Crystal & Space group & Theory & Mean distance from the Nb site to its 15 nearest neighbours [Å] \\
\hline
monoclinic WNb$_3$Si$_2$ & C2, no. 5 & GGA-PBE & 3.016 \\